DFT results

When Ti₂NbPt in Ama2 is calculated with DFT (r2SCAN), the elastic constant (C11) is 338 GPa.
When Ir₅In₂B₄ in Cm is calculated with DFT (r2SCAN), the elastic constant (C55) is 35.0 GPa, the elastic constant (C15) is 9.3 GPa and the elastic constant (C25) is -22.2 GPa.
When Fe3Co in Cmmm is calculated with DFT (r2SCAN), the elastic constant (C22) is 313 GPa.
We ran r²SCAN+U on Ca₂CoRuO₆ in P1̄ and found that its elastic constant (C11) is 256 GPa, its elastic constant (C12) is 126 GPa, its elastic constant (C13) is 136 GPa, its elastic constant (C22) is 245 GPa, its elastic constant (C23) is 123 GPa and its elastic constant (C33) is 282 GPa.
When Ti₃NbIn₂ in P3̄m1 is calculated with DFT (r2SCAN), the elastic constant (C11) is 191 GPa, the elastic constant (C12) is 114 GPa, the elastic constant (C13) is 62.9 GPa, the elastic constant (C33) is 214 GPa, the elastic constant (C44) is 60.4 GPa and the elastic constant (C14) is 16.0 GPa.
We ran DFT (r2SCAN) on La₃MgC₄ in C2/m and found that its elastic constant (C55) is 38.9 GPa, its elastic constant (C15) is -6.4 GPa, its elastic constant (C25) is -29.0 GPa and its elastic constant (C35) is 8.8 GPa.
We ran r²SCAN+U on CrVO4 in C2/m and found that its elastic constant (C46) is -2.2 GPa.
When CaAu₂InAl in P4/nmm is calculated with DFT (r2SCAN), the elastic constant (C44) is 12.7 GPa.
When MgTi₅Mn₄ in P4/mmm is calculated with DFT (r2SCAN), the elastic constant (C44) is 56.9 GPa.
We ran DFT (r2SCAN) on PdPt₄Ag in P4/mmm and found that its elastic constant (C66) is 29.8 GPa.
When DyVO₃ in P2₁/c is calculated with r²SCAN+U, the elastic constant (C46) is 2.1 GPa.
We ran DFT (r2SCAN) on V₂CrPd in P4/mmm and found that its elastic constant (C44) is 59.3 GPa.
We ran r²SCAN+rVV10 on Sn₂Ge₄Te₇ in R3̄m and found that its elastic constant (C44) is 14.5 GPa.
We ran DFT (r2SCAN) on Ag₄GaAl₈ in Pm and found that its elastic constant (C44) is 24.6 GPa, its elastic constant (C55) is 18.8 GPa, its elastic constant (C15) is 4.7 GPa and its elastic constant (C25) is 3.1 GPa.
We ran DFT (r2SCAN) on La₃MgAg₄ in P4/mmm and found that its elastic constant (C44) is 10.6 GPa.
We ran DFT (r2SCAN) on ZrTaO₄ in P2₁/c and found that its elastic constant (C15) is 18.0 GPa and its elastic constant (C35) is 11.9 GPa.
When Ag₄FeF₈ in C2/m is calculated with r²SCAN+U, the elastic constant (C25) is -1.2 GPa.
We ran DFT (r2SCAN) on SrCuGe₂ in Cmcm and found that its elastic constant (C66) is 21.8 GPa.
When La₂RhPt₃Si₄ in P4̄m2 is calculated with DFT (r2SCAN), the elastic constant (C11) is 243 GPa, the elastic constant (C12) is 83.3 GPa, the elastic constant (C13) is 123 GPa, the elastic constant (C33) is 223 GPa, the elastic constant (C44) is 87.2 GPa and the elastic constant (C66) is 35.0 GPa.
We ran DFT (r2SCAN) on V₂MnCoIr₂Al₂ in P4̄m2 and found that its elastic constant (C33) is 238 GPa.
When La₃Ni₂O₆ in I4/mmm is calculated with r²SCAN+U, the elastic constant (C11) is 256 GPa, the elastic constant (C12) is 140 GPa, the elastic constant (C13) is 65.0 GPa, the elastic constant (C33) is 229 GPa, the elastic constant (C44) is 33.7 GPa and the elastic constant (C66) is 115 GPa.
When CoSn₃Te in P2₁ is calculated with r²SCAN+rVV10, the elastic constant (C46) is -2.5 GPa.
When Ca₂Zn₄GaGe₃ in P4̄m2 is calculated with DFT (r2SCAN), the elastic constant (C12) is 47.1 GPa and the elastic constant (C44) is 17.6 GPa.
When La₂Au₃Ga₄Al in P4̄m2 is calculated with DFT (r2SCAN), the elastic constant (C44) is 26.8 GPa.